First-principles data

With LDA, we obtain for MgHgZnSe3 (P3m1, No. 156) (-1% biaxial strain in the (11-20) plane) an energy relative to the unstrained cell of 1.367 meV/atom and a mean in-plane stress, positive in tension of -0.875 GPa. With LDA, we obtain for K2AgIrCl6 (P-3m1, No. 164) (remark: without LO-TO splitting) a top optical phonon of 337 cm-1. With HSE06, we obtain for BaSr2CaSe4 (Cmmm, No. 65) (+0.75% biaxial strain in the (010) plane) a calculated smallest direct gap of 2.944 eV. Calculations on PbFe2I6 (C2/m) with optB88-vdW yield a volume of 35.8 Å³/atom.